## AgInTe₂ (P2₁)
r2SCAN results
computed band gap: 0.30 eV
lab value: AgInTe2 (chalcopyrite, I-42d): band gap 0.97 eV (300 K)

## CrGa₂Mn₃ (Amm2)
TPSS results
computed band gap: 0.00 eV

## O₅PV (P4/nmm), freestanding sheet, 1 layer
HSE06+D3 results
computed band gap: 3.32 eV

## RhZn2Ga (P63/mmc), (0001) surface, 7.9 Å film
HSE06 results
computed band gap: 0.00 eV

## H₂PdZr₂ (I4/mmm), (100) surface plane, 4.7 Å film
r2SCAN results
computed band gap: 0.00 eV

## Br₂ClIn (C2), freestanding sheet, 3 layers
HLE17 results
computed band gap: 3.42 eV

## AgCu2AsSe4 (Fmm2)
HISS results
remark: doubtful
computed band gap: 1.18 eV

## GeI₂La₂ (R-3m), freestanding sheet, 2 layers
HSE06 results
computed band gap: 0.73 eV

## ScSnTe (P4/nmm), (101) surface, 11.1 Å film
PBEsol results
computed band gap: 0.00 eV

## tetragonal NbO₄Y (I4₁/a)
HSE12s results
computed band gap: 5.73 eV
lab value: NbO4Y (C2/c): optical gap 4.3 eV (luminescence excitation spectrum)

## Ti8Ge4AlSnPb2 (C2/m)
HSE06 results
computed band gap: 0.00 eV

## Ga₃Y₄Zn (Imm2), (100) surface plane, 9.9 Å film
BEEF-vdW results
computed band gap: 0.00 eV